Formula	System	Method	Average Zn–host bond length in the topmost atomic layer [Å]	Bond length averaged over all bonds from a second-atomic-layer Zn atom to the host lattice [Å]	Bond length averaged over all bonds from a third-atomic-layer Zn atom to the host lattice [Å]	Mean Zn–host nearest-neighbor distance in the fourth atomic layer [Å]	Average Zn–host bond length for Zn in the sixth atomic layer [Å]
bare GaSb(110)	neutral Zn atom on Ga's site, 1.58 nm² simulation cell	r²SCAN+rVV10	2.59	2.65	2.62	2.61	2.60